Computed values

cubic Ni4CrY [F-43m] / PBEsol / density of states within about 0.2 eV of the Fermi energy: 1.082 states/eV per atom / spin polarisation in the vicinity of the Fermi level: -3.46 % / largest single-site spin moment (m_max): 3.359 μB
tetragonal CdNb8 [I4/mmm] / r2SCAN+D3(BJ)-ATM / density of states within about 0.2 eV of the Fermi energy: 0.977 states/eV per atom
tetragonal TaZr4N4 [I4/m], +3% (001) biaxial strain / vdW-DF-cx / density of states within about 0.2 eV of the Fermi energy: 0.408 states/eV per atom
orthorhombic PbZn5Sc2 [Amm2] / r²SCAN (remark: doubtful: the average over energy may be far from the value at the Fermi level itself, and can even change the other way) / density of states within about 0.2 eV of the Fermi energy: 0.408 states/eV per atom
trigonal Ru3Mo2 [P3m1], at a pressure of 12 GPa / r²SCAN / density of states within about 0.2 eV of the Fermi energy: 0.841 states/eV per atom
tetragonal RuAg [P4/mmm] / MS2 / density of states within about 0.2 eV of the Fermi energy: 0.975 states/eV per atom / mean carrier speed at the Fermi energy: 3.874 10⁵ m/s / spin polarisation in the vicinity of the Fermi level: 34.45 % / largest single-site spin moment (m_max): 1.148 μB
MoNi4 [I4/m] / LDA / density of states within about 0.2 eV of the Fermi energy: 1.020 states/eV per atom
trigonal dizirconium carbide (Zr2C) [P-3m1], keeping the Ti2C lattice / LDA / density of states within about 0.2 eV of the Fermi energy: 0.717 states/eV per atom / mean carrier speed at the Fermi energy: 3.842 10⁵ m/s
tetragonal Co2YSi2 [I4/mmm] / vdW-DF-C09 / density of states within about 0.2 eV of the Fermi energy: 0.606 states/eV per atom
orthorhombic BiIrTe [Pmn21] / WC / density of states within about 0.2 eV of the Fermi energy: 0.186 states/eV per atom
hexagonal manganese (Mn) [P63/mmc], at a pressure of 5 GPa / r²SCAN / density of states within about 0.2 eV of the Fermi energy: 1.216 states/eV per atom
orthorhombic Ru4TiGe3 [Pmmm] / HSE06 / density of states within about 0.2 eV of the Fermi energy: 0.147 states/eV per atom
L10 RhTi / SCAN / density of states within about 0.2 eV of the Fermi energy: 1.073 states/eV per atom / mean carrier speed at the Fermi energy: 3.688 10⁵ m/s
tetragonal MnRb2Br4 [I4/mmm], keeping the Rb2MnCl4 lattice / PBEsol / density of states within about 0.2 eV of the Fermi energy: 0.061 states/eV per atom / spin polarisation in the vicinity of the Fermi level: -27.33 % / largest single-site spin moment (m_max): 4.284 μB
tetragonal Mg2CdHf [P4/mmm], keeping the TiCdMg2 lattice / HSE06 / density of states within about 0.2 eV of the Fermi energy: 0.444 states/eV per atom / mean carrier speed at the Fermi energy: 6.173 10⁵ m/s / G_Hill: 26.72 GPa / Hill Young's modulus E_H: 72.91 GPa / C11: 110.9 GPa / C12: 110.5 GPa
tetragonal Al4PdSc5 [P4/mmm] / r²SCAN (remark: doubtful) / density of states within about 0.2 eV of the Fermi energy: 0.364 states/eV per atom